DFT results

[r2SCAN+rVV10] Mg3HfCo8 (space group P3m1, no. 156), neutral hafnium-on-cobalt antisite (site 4 of 4), 36-atom supercell, elemental reference states (remark: doubtful: it includes the strain energy of another functional's geometry): defect formation energy = 1.2 eV